At the r²SCANh level, NaLiCaBr4 in Cm (remark: doubtful: it includes the strain energy of another functional's geometry) shows a ΔE_mix vs. C2/m Li₂CaBr₄ and C2/m Na₂CaBr₄ of 12.70 meV/atom.